First-principles data

crystal, case, functional, remark, result
"initially bare α-Al2O3(1-102), after replacing 6.6 O per nm² by 2 F each", 1.22 nm² cell, r²SCAN+rVV10, "a rebuilt layer, which a real surface needn't reach", "avg. Bader partial charge, added F on 2 Al -0.89 e; mean bonded F-Al interatomic distance, added F attached to 2 Al 1.828 angstrom"
"a rearranged form of bare C54-TiSi2(001), after adsorbing 3.8 Br per nm²", 1.57 nm² cell, r²SCAN+rVV10, "a rebuilt layer, which a real surface needn't reach", "avg. Bader partial charge, added Br on 1 Ti -0.55 e; mean bonded Br-Ti interatomic distance, added Br attached to 1 Ti 2.408 angstrom"
"partially F-exchanged GaN(10-10) (6.1 NH2 per nm² replaced by F), originally with one NH2 on each top Ga and one H on each top N", surface unit cell of 0.99 nm², r²SCAN+rVV10, -, "avg. Bader partial charge, added F on 1 Ga -0.75 e; mean bonded F-Ga interatomic distance, added F attached to 1 Ga 1.767 angstrom"
"Ru(10-10) surface carrying 4.4 adsorbed chlorine atoms per nm², with no termination before adsorption", surface unit cell of 0.92 nm², r²SCAN+rVV10, its electronic state is in doubt; r2SCAN+rVV10's magnetism here may be an artefact, "avg. Bader partial charge, added Cl on 2 Ru -0.46 e; mean bonded Cl-Ru interatomic distance, added Cl attached to 2 Ru 2.383 angstrom"